AgCu2Al (P-3m1) was studied in PET-MAD-S 1.6 (machine-learned potential) (remark: without LO-TO splitting), where its top zone-centre optical mode equals 328 1/cm.

zinc-blende Si$_{0.5}$Ge$_{0.5}$ (F-43m, no. 216) (biaxial ε$_∥$ = -0.5%, (001) plane) was studied in BLYP, where its hole eff. mass (directional harmonic avg.) equals 0.098 m_e, its E$_{strained}$ − E$_{unstrained}$ equals 0.527 meV/atom and its mean in-plane stress (negative in compression) equals -0.671 GPa.

Ga2AlSb3 (P3m1) was studied in PET-OMAD-S (machine-learned potential) (remark: without LO-TO splitting), where its top zone-centre optical mode equals 316 1/cm.

WVTaC$_2$ (R3m, no. 160) was studied in PBE, where its mean atomic volume equals 11.6 A^3/atom.